Simulation summary

## TiMoN2 (space group P63/mmc), (10-12) surface
r2SCAN results
work function: 3.70 eV

## monoclinic C3 Cr2 Nb2 (31-1) surface (space group C2/m), spin-unpolarized
PBEsol results
work function: 4.14 eV